PBE+D3(BJ) predicts that a neutral vacancy on the S sublattice (site 3 of 5) in trigonal Pt3SeS5 (P3m1) (simulation box of 36 atoms) has a DOS near EF (about ±0.4 eV) of 0.220 states/eV per atom. r2SCAN meta-GGA predicts that the neutral N interstitial in tetragonal W2B (I4/mcm) (biaxial ε∥ = -2% on (001), 24 atoms/cell) has a DOS near EF (about ±0.4 eV) of 0.481 states/eV per atom. r²SCAN+D3(BJ) predicts that monoclinic SnTaS3Se (Pm) has a DOS near EF (about ±0.4 eV) of 0.309 states/eV per atom. PBE+D3(BJ) gives the neutral H interstitial in monoclinic Al3As3N8 (Pm) (simulation box of 28 atoms) a DOS near EF (about ±0.4 eV) of 0.081 states/eV per atom.